Simulation summary

Task: estimate the DFT-r2SCAN result for Zr₂PdPtGa₂ intermetallic in P6̄m2.
Answer: states at Fermi level with spin-orbit coupling 0.40 per eV per atom

Task: estimate the r²SCAN+rVV10 result for C₈H₈AgF₃N₄O₃S in P1̄.
Answer: bulk modulus 17 GPa

Task: estimate the r²SCAN+rVV10 result for C₃₂H₃₂N₂ in P1̄.
Answer: elastic constant (C24) 4.2 GPa, elastic constant (C25) -2.9 GPa, elastic constant (C26) 1.0 GPa, elastic constant (C34) 1.6 GPa, elastic constant (C35) 0.7 GPa and elastic constant (C36) 0.1 GPa

Task: estimate the r²SCAN+rVV10 result for LaScC (lanthanum scandium carbide) in Pmmn.
Answer: net moment 0.00 μB per atom

Q: What does DFT-r2SCAN give for Fe2Rh4InGa in P4/mmm?
A: The elastic constant (C11) is 319 GPa, the elastic constant (C12) is 115 GPa, the elastic constant (C13) is 173 GPa, the elastic constant (C33) is 262 GPa, the elastic constant (C44) is 112 GPa and the elastic constant (C66) is 87.6 GPa.

Task: estimate the r²SCAN+rVV10 result for AsSb₂SeSn₄ in Fmm2.
Answer: band centre from the Fermi level (filled shells, Sb 5p) -3.24 eV, electrons per atom (filled shells, As 4s) 1.7, band centre from the Fermi level (filled shells, As 4s) -10.75 eV, electrons per atom (filled shells, As 4p) 3.6, band centre from the Fermi level (filled shells, As 4p) -2.96 eV and electrons per atom (filled shells, Se 4p) 4.5

Task: estimate the DFT-r2SCAN result for LaMg₉Al₂ intermetallic in I4₁/amd.
Answer: reflectance (450 nm) 73 %, reflectance (550 nm) 75 %, reflectance (633 nm) 74 % and reflectance (650 nm) 74 %

Q: What does DFT-r2SCAN give for NdPdSn in P-62m?
A: The energy of formation is -0.97 eV per atom.

Task: estimate the DFT-r2SCAN result for Ni₂RhPt₈ intermetallic in C2/m.
Answer: mean Bader charge (Ni) 0.52 e, mean Bader charge (Rh) 0.27 e and mean Bader charge (Pt) -0.17 e

Task: estimate the DFT-r2SCAN result for NbNi₂Rh₆ intermetallic in C2/m.
Answer: electrons per atom (filled shells, Nb 4d) 4.1, band centre from the Fermi level (filled shells, Nb 4d) -3.16 eV, electrons per atom (filled shells, Ni 3d) 8.7, band centre from the Fermi level (filled shells, Ni 3d) -1.90 eV, electrons per atom (filled shells, Rh 4d) 8.2 and band centre from the Fermi level (filled shells, Rh 4d) -2.97 eV

Task: estimate the DFT-r2SCAN result for Ag2AlCr2S6 in C2/m.
Answer: states at the Fermi level per eV per atom of its element (Ag 4d) 0.006, states at the Fermi level per eV per atom of its element (Al 3p) 0.006, states at the Fermi level per eV per atom of its element (Cr 3d) 0.17 and states at the Fermi level per eV per atom of its element (S 3p) 0.075

Task: estimate the r²SCAN+U result for Ca2MnAlO5 in Ima2.
Answer: permittivity at 633 nm (ε1) 3.5 and permittivity at 633 nm (ε2) 1.5

Q: What does DFT-r2SCAN give for CCo₂SiZr in Cmcm?
A: The nearest neighbours (Co–C) is 1.77 Å, the nearest neighbours (Co–Si) is 2.27 Å and the nearest neighbours (Zr–C) is 2.44 Å.

Q: What does DFT-r2SCAN give for LaNiAl₃ intermetallic in I4mm?
A: The electrons per atom (filled shells, Al 3p) is 2.2 and the band centre from the Fermi level (filled shells, Al 3p) is -2.71 eV.

Task: estimate the DFT-r2SCAN result for La2Ga3Ge in Pmm2.
Answer: absorption of a small sphere in water (400 to 700 nm) 14 μm²/μm³ and absorption of a small sphere in water (700 to 1350 nm) 3.6 μm²/μm³

Task: estimate the DFT-r2SCAN result for Ba₂AuGa intermetallic in P2₁/m.
Answer: colour CIELAB (L*) 75, colour CIELAB (a*) 0.00, colour CIELAB (b*) 6 and colour CIELAB (C*) 6